C (Fd-3m), nitrogen-nitrogen pair (N_C–N_C), charge +1, spin 1/2, about D3d symmetry, nucleus: C with 4 C at 1.54 Å, 4.85 Å from the atom with the most spin, mean of 6 alike / r2SCAN on HSE06 geometries (remark: in a test radical the isotropic part was over 25% off the all-electron value) / isotropic ¹³C hyperfine coupling a 1.80 MHz / axial ¹³C hyperfine coupling b (A∥ = a + 2b) 0.20 MHz